Task: estimate the ωB97M-V//ωB97X-D3(BJ) result for the reactant complex of the gas-phase protolysis Cu(iPr-amd) + (CH3)3CNH2 → Cu((CH3)3CNH) + HiPr-amd (singlet; HiPr-amd: N,N'-diisopropylacetamidine, iPr-amd: N,N'-diisopropylacetamidinate) (remark: not checked against measurements).
Answer: enthalpy minus the summed enthalpies of the isolated reactants, all at 298 K -140.9 kJ/mol

Task: estimate the PBE0-D3(BJ)//ωB97X-D3(BJ) result for an intermediate in the gas-phase ligand metathesis TaH(CH3)3Cl + BH3 → TaH2(CH3)3 + BH2Cl (singlet state, old and new bonds both present) (remark: not checked against measurements).
Answer: enthalpy minus the summed enthalpies of the isolated reactants, all at 298 K -99.5 kJ/mol

Task: estimate the ωB97M-V//ωB97X-D3(BJ) result for the reactant complex of the gas-phase abstraction Co(EtCp)2 + H → Co(cyclo[C(CHCH3)CHCHCHCH])(EtCp) + H2 (S = 1) (remark: not checked against measurements).
Answer: enthalpy minus the summed enthalpies of the isolated reactants, all at 298 K -91.8 kJ/mol

Task: estimate the PW6B95-D3(BJ)//ωB97X-D3(BJ) result for the product complex of the gas-phase protolysis Nb(N(CH3)2)5 + HI → Nb(N(CH3)2)4I + HN(CH3)2 (calculated as a singlet) (remark: not checked against measurements).
Answer: enthalpy minus the summed enthalpies of the isolated reactants, all at 298 K -153.2 kJ/mol